Simulation summary

Compound, System, Theory, Remark, Result
oxidation of the Ge–Si bond in the SiGe cluster model GeH(SiH3)(OH)-SiH3 by H2SO5 in aqueous solution, "concerted oxidation pathway, 3 extra explicit waters, 1 mol L⁻¹ pre-associated etchant", r2SCAN-D4/SMD//B3LYP-D4, this method missed its lab check, "Gibbs energy of the reactant complex relative to the separated reactants (25 °C) 11.2 kJ/mol; Gibbs energy of the transition state relative to the separated reactants (Ge-O forms, Si-O forms, Ge-Si breaks, O-O breaks and 3 H transfers, 25 °C) 55.1 kJ/mol; Gibbs energy of the product complex relative to the separated reactants (25 °C) -435.5 kJ/mol"
Ge–O bond cleavage in Ge(OH)3-OSiH3 (a cluster model of SiGe oxide) by HF in aqueous solution, "associative path, 1 extra explicit water, 1 M etchant", LC-ωPBE-D3(BJ)/SMD//B3LYP-D4, this method missed its lab check, "Gibbs energy of the reactant complex relative to the separated reactants (25 °C) 24.3 kJ/mol; Gibbs energy of the first transition state relative to the separated reactants (Ge-F forms and 2 H transfers, 25 °C) 51.4 kJ/mol; Gibbs energy of the second transition state relative to the separated reactants (2 H transfers, 25 °C) 44.9 kJ/mol; Gibbs energy of the second intermediate relative to the separated reactants (adduct, 25 °C) 24.6 kJ/mol; Gibbs energy of the third transition state relative to the separated reactants (Ge-O breaks, 25 °C) 32.7 kJ/mol; Gibbs energy of the product complex relative to the separated reactants (25 °C) 22.9 kJ/mol"
cleavage of the Si–O bond in Si(OH)2F-OH by aqueous H2F3⁻, "extra explicit waters: 3, etchant: 1 M, mechanism: associative", LC-ωPBE-D3(BJ)/SMD//B3LYP-D4, this method missed its lab check, "Gibbs energy of the reactant complex relative to the separated reactants (25 °C) 4.7 kJ/mol; Gibbs energy of the first transition state relative to the separated reactants (Si-F forms, 25 °C) 39.1 kJ/mol; Gibbs energy of the first intermediate relative to the separated reactants (adduct, 25 °C) 6.9 kJ/mol; Gibbs energy of the second transition state relative to the separated reactants (3 H transfers, 25 °C) 22.5 kJ/mol; Gibbs energy of the second intermediate relative to the separated reactants (adduct, 25 °C) 15.9 kJ/mol; Gibbs energy of the third transition state relative to the separated reactants (Si-O breaks, 25 °C) 28.0 kJ/mol"
"SiF3–OSiH3 + H3O⁺(aq) (Si–O acid hydrolysis, SiO2 cluster model)", "extra explicit waters: 2, etchant: 1 M, mechanism: associative", PBE0-D3(BJ)/SMD//B3LYP-D4, "this method missed its lab check; probably too high, as the hydronium must stay beside the bond", "Gibbs energy of the reactant complex relative to the separated reactants (25 °C) 30.0 kJ/mol; Gibbs energy of the first intermediate relative to the separated reactants (adduct, 25 °C) 59.6 kJ/mol; Gibbs energy of the second transition state relative to the separated reactants (2 H transfers, 25 °C) 66.9 kJ/mol; Gibbs energy of the second intermediate relative to the separated reactants (adduct, 25 °C) 65.2 kJ/mol; Gibbs energy of the product complex relative to the separated reactants (25 °C) 45.1 kJ/mol"
F⁻ attack on SiF3-CH2CH2SiH3 (a cluster representing SiC or SiCO) with Si–C cleavage in water, "extra explicit waters: 3, etchant: 1 M, mechanism: associative", LC-ωPBE-D3(BJ)/SMD//B3LYP-D4, this method missed its lab check, "Gibbs energy of the reactant complex relative to the separated reactants (25 °C) 32.1 kJ/mol; Gibbs energy of the first transition state relative to the separated reactants (Si-F forms and Si-O forms, 25 °C) 94.8 kJ/mol; Gibbs energy of the intermediate relative to the separated reactants (adduct, 25 °C) 27.1 kJ/mol; Gibbs energy of the second transition state relative to the separated reactants (Si-C breaks and H transfer, 25 °C) 126.9 kJ/mol; Gibbs energy of the product complex relative to the separated reactants (25 °C) -98.8 kJ/mol"
"the aqueous cleavage of the Zn-O bond of Zn(OH)(H2O)2-OIn(OH)2(H2O) (a cluster model of an oxide of In, Ga, Zn or Sn, such as IGZO or ITO) by H2O2 (keeping its O-O bond)", "3 further explicit waters, etchant at 1 mol/L, a path on which the metal first binds the new group", PBE0-D3(BJ)/SMD//B3LYP-D4, "this method missed its lab check; includes the metal's uptake of water; the metal may hold too few waters; forms with a further bridge, which can be much lower, were left out", "Gibbs energy of the reactant complex relative to the separated reactants (25 °C) -2.0 kJ/mol; Gibbs energy of the first transition state relative to the separated reactants (Zn-O forms, 25 °C) 8.6 kJ/mol; Gibbs energy of the first intermediate relative to the separated reactants (with the bond whole and a new group other than water on the metal, 25 °C) 0.5 kJ/mol; Gibbs energy of the second transition state relative to the separated reactants (H transfer, 25 °C) 6.7 kJ/mol; Gibbs energy of the second intermediate relative to the separated reactants (with the bond whole and a new group other than water on the metal, 25 °C) 0.7 kJ/mol; Gibbs energy of the third transition state relative to the separated reactants (Zn-O breaks, 25 °C) 29.7 kJ/mol"
"GaCl2(H2O)–NHGa(OH)2(H2O) + H3O⁺(aq) (Ga–N acid hydrolysis, GaN cluster model)", "explicit solvation by 3 extra waters, 1 molar etchant, hydrolytic mechanism", PBE0-D3(BJ)/SMD//B3LYP-D4, "this method missed its lab check; includes the metal's uptake of water; the metal may hold too few waters; forms with a further bridge, which can be much lower, were left out", "Gibbs energy of the reactant complex relative to the separated reactants (25 °C) -8.9 kJ/mol; Gibbs energy of the transition state relative to the separated reactants (Ga-N breaks, 25 °C) 68.1 kJ/mol; Gibbs energy of the product complex relative to the separated reactants (25 °C) -28.7 kJ/mol"
the aqueous cleavage of the Si-N bond of SiH(OH)2-NHSiH3 (a cluster model of silicon nitride) by HF with H3PO4, "3 further explicit waters, etchant at 1 mol/L, its parts already together, associative path", ωB97M-V/C-PCM//B3LYP-D4, this method missed its lab check, "Gibbs energy of the reactant complex relative to the separated reactants (25 °C) 23.2 kJ/mol; Gibbs energy of the first transition state relative to the separated reactants (Si-F forms and 2 H transfers, 25 °C) 47.3 kJ/mol; Gibbs energy of the intermediate relative to the separated reactants (adduct, 25 °C) -10.9 kJ/mol; Gibbs energy of the product complex relative to the separated reactants (25 °C) -43.5 kJ/mol"
the aqueous cleavage of the Si-Si bond of SiH2-SiH2 in the ring SiH2(SiH2)5 (a cluster model of amorphous silicon) by F⁻, "3 further explicit waters, etchant at 1 mol/L, associative path", r2SCAN-D4/SMD//B3LYP-D4, this method missed its lab check, "Gibbs energy of the reactant complex relative to the separated reactants (25 °C) 29.5 kJ/mol; Gibbs energy of the first transition state relative to the separated reactants (Si-F forms, 25 °C) 54.5 kJ/mol; Gibbs energy of the first intermediate relative to the separated reactants (adduct, 25 °C) 50.7 kJ/mol; Gibbs energy of the second intermediate relative to the separated reactants (with the bond broken and a new group on the center, 25 °C) 90.9 kJ/mol; Gibbs energy of the third intermediate relative to the separated reactants (with the bond broken and a new group on the center, 25 °C) 88.5 kJ/mol; Gibbs energy of the fourth transition state relative to the separated reactants (H transfer, 25 °C) 88.0 kJ/mol"
Sn–O bond cleavage in Sn(CH3)(OH)2-OSn(OH)2CH3 (tin-oxo photoresist cluster model) by NH3 in aqueous solution, "3 added explicit waters, c(etchant) = 1 mol/L, via initial addition of the new group to the metal", ωB97M-V/C-PCM//B3LYP-D4, "this method missed its lab check; includes the metal's uptake of water; the metal may hold too few waters; forms with a further bridge, which can be much lower, were left out", "Gibbs energy of the reactant complex relative to the separated reactants (25 °C) -27.3 kJ/mol; Gibbs energy of the first transition state relative to the separated reactants (Sn-N forms, 25 °C) -8.0 kJ/mol; Gibbs energy of the intermediate relative to the separated reactants (with the bond whole and a new group other than water on the metal, 25 °C) -41.0 kJ/mol; Gibbs energy of the second transition state relative to the separated reactants (Sn-O breaks, 25 °C) -14.8 kJ/mol; Gibbs energy of the product complex relative to the separated reactants (25 °C) -20.4 kJ/mol"
aqueous-phase scission of the gallium–nitrogen bond in Ga(OH)F(H2O)-NHGa(OH)2(H2O) (a molecular model for GaN) by the OH⁻ ion, "explicit solvation by 3 extra waters, 1 molar etchant, hydrolytic mechanism", ωB97M-V/C-PCM//B3LYP-D4, "this method missed its lab check; includes the metal's uptake of water; the metal may hold too few waters; forms with a further bridge, which can be much lower, were left out", "Gibbs energy of the reactant complex relative to the separated reactants (25 °C) -62.1 kJ/mol; Gibbs energy of the transition state relative to the separated reactants (Ga-N breaks, 25 °C) -18.7 kJ/mol; Gibbs energy of the product complex relative to the separated reactants (25 °C) -76.7 kJ/mol"
the aqueous cleavage of the Si-H bond of Si(SiH3)3-H (a cluster model of silicon) by OH⁻, "4 further explicit waters, etchant at 1 mol/L, associative path", ωB97M-V/C-PCM//B3LYP-D4, this method missed its lab check, "Gibbs energy of the reactant complex relative to the separated reactants (25 °C) 35.7 kJ/mol; Gibbs energy of the first transition state relative to the separated reactants (Si-O forms, 25 °C) 46.8 kJ/mol; Gibbs energy of the intermediate relative to the separated reactants (adduct, 25 °C) 34.4 kJ/mol; Gibbs energy of the second transition state relative to the separated reactants (Si-H breaks and H transfer, 25 °C) 78.0 kJ/mol; Gibbs energy of the product complex relative to the separated reactants (25 °C) -52.6 kJ/mol"
aqueous-phase scission of the indium–oxygen bond in In(OH)2(H2O)-OIn(OH)2(H2O) (a molecular model for In2O3) by the OH⁻ ion, "explicit solvation by 3 extra waters, 1 molar etchant, hydrolytic mechanism", PBE0-D3(BJ)/SMD//B3LYP-D4, "this method missed its lab check; includes the metal's uptake of water; the metal may hold too few waters; forms with a further bridge, which can be much lower, were left out", Gibbs energy of the reactant complex relative to the separated reactants (25 °C) -47.9 kJ/mol; Gibbs energy of the product complex relative to the separated reactants (25 °C) -35.2 kJ/mol
the aqueous oxidation of the Si-Si bond of SiF3-Si(SiH3)2GeH3 (a cluster model of SiGe) by H2O2, "3 further explicit waters, etchant at 1 mol/L, multistep oxidation", ωB97M-V/SMD//B3LYP-D4, this method missed its lab check, "Gibbs energy of the reactant complex relative to the separated reactants (25 °C) 25.4 kJ/mol; Gibbs energy of the first transition state relative to the separated reactants (Si-O forms and H transfer, 25 °C) 34.7 kJ/mol; Gibbs energy of the intermediate relative to the separated reactants (adduct, 25 °C) 27.6 kJ/mol; Gibbs energy of the second transition state relative to the separated reactants (Si-O forms, Si-Si breaks, O-O breaks and H transfer, 25 °C) 58.6 kJ/mol; Gibbs energy of the product complex relative to the separated reactants (25 °C) -488.2 kJ/mol"
the aqueous cleavage of the Si-H bond of SiF3-H by HF with H3O⁺, "3 further explicit waters, etchant at 1 mol/L, its parts already together, associative path", PBE0-D3(BJ)/SMD//B3LYP-D4, this method missed its lab check, "Gibbs energy of the reactant complex relative to the separated reactants (25 °C) 31.5 kJ/mol; Gibbs energy of the first transition state relative to the separated reactants (Si-F forms, Si-O forms and H transfer, 25 °C) 72.5 kJ/mol; Gibbs energy of the intermediate relative to the separated reactants (adduct, 25 °C) 62.3 kJ/mol; Gibbs energy of the second transition state relative to the separated reactants (Si-H breaks and H transfer, 25 °C) 79.5 kJ/mol; Gibbs energy of the product complex relative to the separated reactants (25 °C) -35.1 kJ/mol"
"SiGe oxide etching by OH⁻(aq) (cluster Ge(OH)F2-OSiH3, Ge-O bond broken)", "extra explicit waters: 3, etchant: 1 M, mechanism: associative", ωB97M-V/C-PCM//B3LYP-D4, this method missed its lab check, "Gibbs energy of the reactant complex relative to the separated reactants (25 °C) -34.2 kJ/mol; Gibbs energy of the first transition state relative to the separated reactants (Ge-O forms, 25 °C) -26.5 kJ/mol; Gibbs energy of the first intermediate relative to the separated reactants (adduct, 25 °C) -33.7 kJ/mol; Gibbs energy of the second transition state relative to the separated reactants (2 H transfers, 25 °C) -29.4 kJ/mol; Gibbs energy of the second intermediate relative to the separated reactants (adduct, 25 °C) -105.3 kJ/mol; Gibbs energy of the third transition state relative to the separated reactants (Ge-O forms, 25 °C) -79.5 kJ/mol"
wet-etch step in which aqueous H3O⁺ breaks the Si-Cl bond of Si(SiH3)3-Cl (a model cluster for silicon previously etched with a halogen) by acid hydrolysis, "extra explicit waters: 2, etchant: 1 M, mechanism: associative", PBE0-D3(BJ)/SMD//B3LYP-D4, "this method missed its lab check; probably too high, as the hydronium must stay beside the bond", "Gibbs energy of the reactant complex relative to the separated reactants (25 °C) 30.2 kJ/mol; Gibbs energy of the intermediate relative to the separated reactants (adduct, 25 °C) 76.4 kJ/mol; Gibbs energy of the product complex relative to the separated reactants (25 °C) 69.8 kJ/mol"
aqueous-phase Si–O bond cleavage by H2O in a Si(CH3)2(OH)-OH cluster model of low-k organosilicate glass, "associative mechanism, in pure water, 3 extra water molecules treated explicitly", LC-ωPBE-D3(BJ)/SMD//B3LYP-D4, this method missed its lab check, "Gibbs energy of the reactant complex relative to the separated reactants (25 °C) 12.9 kJ/mol; Gibbs energy of the first transition state relative to the separated reactants (Si-O forms and 3 H transfers, 25 °C) 128.3 kJ/mol; Gibbs energy of the first intermediate relative to the separated reactants (adduct, 25 °C) 122.0 kJ/mol; Gibbs energy of the second intermediate relative to the separated reactants (adduct, 25 °C) 137.9 kJ/mol; Gibbs energy of the third intermediate relative to the separated reactants (adduct, 25 °C) 123.1 kJ/mol; Gibbs energy of the fourth transition state relative to the separated reactants (Si-O breaks and 3 H transfers, 25 °C) 127.6 kJ/mol"
aqueous cleavage of the Sn-O bond of Sn(CH3)2(OH)-OSn(OH)2CH3 (a cluster model of a tin-oxo resist) by OH⁻, "explicit solvation by 3 extra waters, 1 molar etchant, hydrolytic mechanism", ωB97M-V/SMD//B3LYP-D4, "this method missed its lab check; includes the metal's uptake of water; the metal may hold too few waters; forms with a further bridge, which can be much lower, were left out", Gibbs energy of the reactant complex relative to the separated reactants (25 °C) -33.2 kJ/mol; Gibbs energy of the product complex relative to the separated reactants (25 °C) -23.7 kJ/mol